ScAsS (space group P4/nmm), (100)-oriented surface, 10.9 Å film by HISS -> theoretical energy gap 1.08 eV
Ru5Pt4 (space group I4/mmm), (100) surface, 8.1 Å film by r2SCAN -> theoretical energy gap 0.00 eV